DFT results

1. Al4 Fe1 Mn1 (P4/mmm): SevenNet-l3i5 (machine-learned potential) lowest optical phonon at the zone centre (negative if imaginary) 77.02 cm⁻¹
2. PtAg8 (I4/mmm): EAM (force field) lowest optical phonon at the zone centre (negative if imaginary) 75.35 cm⁻¹
3. Nb2IrPd (P4/mmm): PBEsol lowest optical phonon at the zone centre (negative if imaginary) 102.3 cm⁻¹
4. HfNb2B4 (Immm): PBEsol lowest optical phonon at the zone centre (negative if imaginary) 176.2 cm⁻¹
5. Ba1 Fe2 H6 (P6/mmm): PET-OMat-S (machine-learned potential) lowest optical phonon at the zone centre (negative if imaginary) 87.97 cm⁻¹
6. Al4 Hf1 Ir5 (P4/mmm): PBEsol lowest optical phonon at the zone centre (negative if imaginary) 55.45 cm⁻¹
7. K2 O4 P1 Tl1 (Imm2): PBEsol lowest optical phonon at the zone centre (negative if imaginary) 28.22 cm⁻¹
8. Ni4 Sb2 Y1 (P42/mnm): PET-OMat-S (machine-learned potential) lowest optical phonon at the zone centre (negative if imaginary) 52.41 cm⁻¹
9. Pt1 Ta5 (C2/m): PBEsol lowest optical phonon at the zone centre (negative if imaginary) 103.2 cm⁻¹
10. Fe1 Hf1 Ni1 Si2 (I-4m2): r2SCAN lowest optical phonon at the zone centre (negative if imaginary) 137.4 cm⁻¹
11. C4 Ti2 V3 (C2/m): PBEsol lowest optical phonon at the zone centre (negative if imaginary) 223.2 cm⁻¹
12. Mo3 Nb2 Ti1 (Amm2): PET-MAD-S 1.6 (machine-learned potential) lowest optical phonon at the zone centre (negative if imaginary) 121.0 cm⁻¹
13. Pb3 S3 Se1 Sn1 (R3m): PET-OMAD-S (machine-learned potential) lowest optical phonon at the zone centre (negative if imaginary) 34.10 cm⁻¹
14. Ta2Co3Au2 (R-3m): MACE-MPA-0 (machine-learned potential) lowest optical phonon at the zone centre (negative if imaginary) 76.37 cm⁻¹
15. Al1 Ca3 Mg2 (P4/mmm): PET-MAD-S 1.6 (machine-learned potential) lowest optical phonon at the zone centre (negative if imaginary) 99.15 cm⁻¹
16. FeAsO4 (Pmn21): PBEsol (remark: not the ground state) lowest optical phonon at the zone centre (negative if imaginary) 104.5 cm⁻¹